Computed values

crystal  symmetry  case  theory  mean atomic volume [Å3/atom]
ordered Na₀.₅Li₀.₅NbO₃  No. 146  at 1.5 GPa  DFT-PBE  11.8